First-principles data

## GeSi(11-26) surface (space group R-3m, No. 166)
DFT-r2SCAN results
surface energy: 1.27 J/m²

## Pt2Mo-type MoNi2(1 0 1) surface (space group Immm, No. 71), treated as non-magnetic
DFT-r2SCAN results
surface energy: 2.47 J/m²

## CuGaGeSiAs2P2(1 1 -1) surface (space group P1, No. 1)
DFT-r2SCAN results
remark: may be polar
surface energy: 0.88 J/m²

## AgZn2BO4(1 1 4) surface (space group I-42m, No. 121)
DFT-r2SCAN results
surface energy: 1.04 J/m²

## NaLiBeF4(0 1 0) surface (space group Pnma, No. 62)
DFT-r2SCAN results
surface energy: 0.51 J/m²

## alpha-zirconium(20-23) surface
r2SCAN+D4 results
surface energy: 1.87 J/m²
lab value: Zr (α (hcp), P63/mmc): mean surface energy = 1.9 J/m²

## Al4W3Re2O21(1 0 0) surface (space group Pc, No. 7)
DFT-r2SCAN results
surface energy: 1.02 J/m²

## BeSi7B55As7(0 1 0) surface (space group P1, No. 1)
r2SCAN+rVV10 results
remark: may be polar
surface energy: 3.00 J/m²

## Rb2SnBr2F2(4 0 1) surface (space group Pnma, No. 62)
r2SCAN+rVV10 results
surface energy: 0.22 J/m²

## CsBaBiUO7(1 1 0) surface (space group Imma, No. 74)
DFT-r2SCAN results
surface energy: 0.76 J/m²

## TiMnCo4Zn2 (space group P4/mmm), (211) surface
DFT-PBEsol results
surface energy: 2.61 J/m²

## silicon dioxide(1 0 0) surface (space group C2/m, No. 12)
DFT-r2SCAN results
surface energy: 0.19 J/m²
lab value: SiO2 (amorphous): mean surface energy = 0.27 J/m² (surface enthalpy)

## Sr8MnGe(0001) surface (space group R3m, No. 160)
DFT-r2SCAN results
surface energy: 0.34 J/m²

## Cs2RbBi2NbV2O12 (space group C2/c), (010) surface
DFT-PBEsol results
remark: perhaps lowered by a distortion
surface energy: 0.46 J/m²

## HfZrO4 (space group P21), (111) surface
DFT-r2SCAN results
remark: may be polar
surface energy: 1.59 J/m²

## KNbO2F2 (space group Ama2), (010) surface
DFT-r2SCAN results
surface energy: 0.29 J/m²

## Ga2Si2O7 (space group P21/c), (001) surface
DFT-r2SCAN results
surface energy: 0.94 J/m²

## half-Heusler TaCoSb(1 1 0) surface, treated as non-magnetic
DFT-r2SCAN results
surface energy: 1.04 J/m²

## NaLaRh2O6 (space group Pmn21), (111) surface
DFT-r2SCAN results
surface energy: 1.35 J/m²

## CaIn5Pb2 (space group P4/mmm), (100) surface
DFT-r2SCAN results
surface energy: 0.48 J/m²

## Sc8C3P4 (space group R-3m), (12-32) surface
DFT-r2SCAN results
surface energy: 1.11 J/m²

## HgZnSi2As4(1 0 5) surface (space group I-42m, No. 121)
DFT-r2SCAN results
surface energy: 0.64 J/m²

## La13Bi11O24Se12(1 1 0) surface (space group Amm2, No. 38)
DFT-r2SCAN results
surface energy: 1.05 J/m²

## NbWGeSi3(1 0 2) surface (space group P4mm, No. 99)
DFT-r2SCAN results
surface energy: 2.05 J/m²

## Nd2BiO2(01-12) surface (space group P-3m1, No. 164)
r2SCAN+rVV10 results
surface energy: 1.02 J/m²

## LiHgAsS4(1 0 0) surface (space group I-4, No. 82)
r2SCAN+rVV10 results
surface energy: 0.35 J/m²

## Zr2Se2S(0 1 3) surface (space group Fddd, No. 70)
DFT-r2SCAN results
surface energy: 0.56 J/m²

## NaTeO3(10-14) surface (space group R3, No. 146)
DFT-r2SCAN results
surface energy: 0.44 J/m²

## Mg2ZnN2(10-11) surface (space group R-3m, No. 166)
DFT-r2SCAN results
surface energy: 0.96 J/m²

## BeInAsTe (space group R3m), (01-18) surface
r2SCAN+rVV10 results
surface energy: 0.63 J/m²

## Sr2La2Ge2O9(0 1 1) surface (space group P21/c, No. 14)
DFT-r2SCAN results
surface energy: 1.00 J/m²

## K4Te3S3(1 -1 1) surface (space group P1, No. 1)
r2SCAN+rVV10 results
surface energy: 0.29 J/m²